| formula | method | remark | adatom–surface atom exchange barrier, E$_{ex}$ [eV] |
|---|---|---|---|
| Al adatom on Al(1 ML)/Cu(111), pseudomorphic | RPBE | not checked against measurements; the adatom is metastable, as it's lower once it enters or rearranges the surface; it may sink or react before it hops; the adatom is partly embedded, or the surface buckles under it; the added element's arrangement is assumed | 0.108 |
| isolated Ru adatom on Ta(110) with 25% Sn in the top layer | PBEsol | not checked against measurements; the added element's arrangement is assumed | 0.856 |
| Mo adatom on Al(111) | r²SCAN+rVV10 | this method missed its lab check on barriers; a lower route may have been missed; functionals disagree on its spin | 0.634 |